First-principles data

formula; symmetry; system; method; remark; result
AlAu3Ga2Ti3Zn3; #2; -; r2SCAN meta-GGA; -; "density 9.722 g cm⁻³; avg. NN distance rNN 2.747 Å; lattice constant a 5.547 Å; b 5.624 Å; lattice parameter c 6.873 Å; mean interatomic distance between gallium and its 12 nearest neighbouring atoms 2.809 Å"
C8Si7Ti; #8; neutral vacant C site (site 4 of 8), 32-site supercell, all Δμ = 0 relative to the elemental phases; DFT (PBEsol); -; formation energy E_f 3.65 eV
ZrIn2Ga intermetallic; #123; Ta-on-Zr substitution, 1-in-8 replacement; r²SCAN+D3(BJ)-ATM; -; density of states N(E) averaged over approximately EF ± 0.4 eV 0.401 states/eV per atom
MgSiO3 post-perovskite; Cmcm; Sn substituting for Si, 1 in 12; HSE06 hybrid DFT; -; substitutional energy 4.46 eV
yttrium manganese germanide Y3Mn2Ge7; #65; Si-on-Ge substitution (site 2 of 4), doped with 7.14% silicon; DFT-LDA; -; density of states N(E) averaged over approximately EF ± 0.4 eV 0.589 states/eV per atom
CuGeInO4; #9; Cr-on-Ge substitution, 1-in-4 replacement; r2SCAN meta-GGA; doubtful: differences from other cells or methods may come from unequal k-meshes, smearings or other settings; max. atomic spin moment ms 1.664 μ_B
YScPd2 intermetallic; #123; (110) face, slab thickness = 4.7 Å; DFT (PBEsol); doubtful; density of states N(E) averaged over approximately EF ± 0.2 eV 0.826 states/eV per atom
AuAg3 intermetallic; #139; In-on-Au substitution, 1-in-8 replacement; r2SCAN meta-GGA; doubtful; substitutional energy -0.06 eV
VCr3Fe5 intermetallic; #44; -; r2SCAN meta-GGA; doubtful; formation energy from the elements 0.18 eV atom⁻¹
MgSc6Sn; P-6m2; -; r2SCAN meta-GGA; -; "density of states N(E) averaged over approximately EF ± 0.4 eV 1.329 states/eV per atom; arithmetic mean of the Voigt and Reuss shear moduli 36.74 GPa; VRH Young's modulus 91.66 GPa; c11 103.4 GPa; c12 43.58 GPa; c13 33.47 GPa"
Cu2ZnGaTe4; I-42m; neutral Cu-on-Zn antisite, 32-atom cell; BEEF-vdW; -; density of states N(E) averaged over approximately EF ± 0.4 eV 0.474 states/eV per atom
ytterbium zinc arsenide YbZn2As2; #164; neutral vacant Yb site, 30-atom supercell; MS1; doubtful; density of states N(E) averaged over approximately EF ± 0.4 eV 0.235 states/eV per atom
GdFe5; P6/mmm; neutral Fe vacancy (6-fold site), 36-atom cell; DFT (PBEsol); -; "density of states N(E) averaged over approximately EF ± 0.4 eV 1.086 states/eV per atom; DOS spin polarization near EF -6.41 %; net spin magnetisation per cell 9.837 μ_B; max. atomic spin moment ms 7.138 μ_B"
FeIr2Pd intermetallic; #166; (11-20) face, slab thickness = 4.0 Å; HSE06 hybrid DFT; -; magnetization M 0.96 μB/atom
LaNiP; P63/mmc; Zn substituting for Ni, 1 in 12; r²SCAN+rVV10; -; density of states N(E) averaged over approximately EF ± 0.4 eV 0.538 states/eV per atom
AlAsIn2Sb2; #6; neutral antisite In on the Al sublattice (next to 2 As and 2 Sb), 24-site supercell, all Δμ = 0 relative to the elemental phases; HSE06 hybrid DFT; -; formation energy E_f 0.15 eV